{"formula": "orthorhombic calcium chloride", "sg": "Pnnm", "case": "Te_Cl, site fraction 1/16", "xc": "rSCAN", "remark": "doubtful: it includes the strain energy of another functional's geometry", "ΔE_sub [eV]": 3.61}
{"formula": "Co2Si", "sg": "Pnma", "case": "Cu substituting for Co (site 1 of 2), 1 in 16", "xc": "DFT-PBEsol", "ΔE_sub [eV]": 0.70}
{"formula": "tungsten molybdenum sulfide (WMo3S8)", "sg": "Pmm2", "case": "Se_S (site 3 of 4), site fraction 1/16", "xc": "DFT-PBE", "remark": "doubtful: it includes the strain energy of another functional's geometry", "ΔE_sub [eV]": 0.41}
{"formula": "yttrium tantalum niobium oxide (Y2TaNbO8)", "sg": "C2", "case": "La_Y (site 2 of 2), site fraction 1/4", "xc": "rSCAN", "remark": "doubtful: it includes the strain energy of another functional's geometry", "ΔE_sub [eV]": 0.47}
{"formula": "AuSbTe2", "sg": "R3m", "case": "Ag_Au, site fraction 1/7", "xc": "DFT (LDA)", "remark": "doubtful: it includes the strain energy of another functional's geometry", "ΔE_sub [eV]": 0.17}
{"formula": "gamma-gallium selenide", "sg": "R3m", "case": "Bi_Se (site 1 of 2), +2% biaxial strain in the (0001) plane, 1/14 doping", "xc": "MACE-MPA-0+D3(BJ) (machine-learned potential)", "ΔE_sub [eV]": 1.79}
{"formula": "MoW3SSe7", "sg": "P3m1", "case": "Ta_W (site 3 of 3), site fraction 1/9", "xc": "PBE+D3(BJ)", "ΔE_sub [eV]": -0.61}
{"formula": "WC-type niobium nitride", "sg": "P-6m2", "case": "O_N, site fraction 1/18", "xc": "SevenNet-0 (machine-learned potential)", "ΔE_sub [eV]": -0.79}
{"formula": "SiTiN2", "sg": "R-3m", "case": "Mo_Ti, site fraction 1/7", "xc": "DFT-PBE", "ΔE_sub [eV]": 2.33}
{"formula": "minrecordite ZnCaC2O6", "case": "Ga_C, site fraction 1/8", "xc": "MACE-MPA-0 (machine-learned potential)", "ΔE_sub [eV]": 1.82}
{"formula": "Hf2SSeTe2", "sg": "Cm", "case": "Cl_S (site 2 of 2), site fraction 1/4", "xc": "SevenNet-0 (machine-learned potential)", "remark": "doubtful: it includes the strain energy of another functional's geometry", "ΔE_sub [eV]": -0.12}
{"formula": "intermetallic Ag9In2Sn", "sg": "P2/m", "case": "Cu_Ag (site 4 of 4), site fraction 1/18", "xc": "DFT-PBEsol", "ΔE_sub [eV]": 0.34}
{"formula": "intermetallic LiNi2Tl", "sg": "P63/mmc", "case": "Ag_Li, site fraction 1/6", "xc": "DFT-PBE", "remark": "doubtful: it includes the strain energy of another functional's geometry", "ΔE_sub [eV]": 0.85}
{"formula": "titanium tungsten aluminum carbide (Ti3W3Al2C4)", "sg": "P-3m1", "case": "Nb_Ti (3-fold site), site fraction 1/12", "xc": "DFT-PBE", "ΔE_sub [eV]": 0.88}
{"formula": "titanium tin selenide (TiSnSe4)", "sg": "P-3m1", "case": "Nb_Ti, +1% biaxial strain in the (0001) plane, 1/4 doping", "xc": "DFT (r2SCAN)", "remark": "doubtful: it includes the strain energy of another functional's geometry", "ΔE_sub [eV]": 1.11}
{"formula": "Fe3Ni", "sg": "Fm-3m", "case": "Ag substituting for Ni, 1 in 8", "xc": "DFT-PBEsol", "ΔE_sub [eV]": 1.56}